compound & space group & functional & E$_{form}$ [eV/atom] \\
\hline
PbZnTe$_2$ & P4/mmm & PBEsol & 0.02 \\